Computed values

[PBEsol] Ti:HfO2 in the antipolar Pbca phase, 25 cation% Ti, fully relaxed, single Hf24Ti8O64 SQS (remark: not checked against measurements): theoretical band-gap energy (counting any defect levels) = 2.6 eV
[HSE06 on r2SCAN+rVV10 geometries] polar orthorhombic (Pca21) HfO2 with Mg on 3.12% of the cation sites and compensating vacancies on 1.56% of the O sites, (001) film at -1% biaxial strain, one quasi-random Hf31MgO63 cell, uniform polarization reversal with the polar and spacer layers swapping roles: theoretical band-gap energy (at the transition state) = 5.8 eV
[HSE06 on r2SCAN+rVV10 geometries] polar orthorhombic (Pca21) Hf0.5Zr0.5O2 with Mg on 3.12% of the cation sites and compensating vacancies on 1.56% of the O sites, (111) film at -2% biaxial strain, one quasi-random Zr16Hf15MgO63 cell, lowest unconstrained path found for polarization reversal in 32 formula units: theoretical band-gap energy (at the transition state) = 5.4 eV
[HSE06 on r2SCAN+rVV10 geometries] rutile-structured TiO2 with 2 scandium substituted for titanium and 1 missing oxygen atom per 8 formula units, coherent epitaxial (101) film on RuO2, most stable of the arrangements tested, P1 structure (remark: not checked against measurements): theoretical band-gap energy = 4.0 eV
[HSE06 on r2SCAN+rVV10 geometries] bilayer of α-In2Se3 (fourfold side down) in AbBcA CaAbC stacking, sites labeled bottom to top, uppercase for anions and lowercase for cations (remark: not checked against measurements; a layer's own planes slip at some shifts, so it may keep its form only by symmetry): theoretical band-gap energy = 0.2 eV
[HSE06 on r2SCAN+rVV10 geometries] Al0.67Sc0.33N (wurtzite), Gd content 12.5% of cation sites, zero stress, single Al26Sc16Gd6N48 SQS, lowest-energy unconstrained switching path found, 48 f.u. reversed (remark: 4f levels left out): theoretical band-gap energy (at the transition state) = 3.3 eV
[HSE06 on r2SCAN+rVV10 geometries] 180° domain boundary on (11-20) in wurtzite CdSe, armchair-type inversion domain boundary (IDB) (remark: not checked against measurements; small changes of the gap are unreliable): theoretical band-gap energy (of a single domain, on the supercell's k-mesh) = 1.5 eV, theoretical band-gap energy (with the walls, on the supercell's k-mesh) = 1.6 eV, valence-band edge shift with respect to the single domain = 0.00 eV, CBO relative to a single domain = 0.04 eV
[LDA] rutile-structured TiO2 with 2 gallium substituted for titanium and 1 missing oxygen atom per 12 formula units, Pmm2 symmetry, lowest in energy of the configurations tested, relaxed at zero stress (remark: not checked against measurements): theoretical band-gap energy = 1.9 eV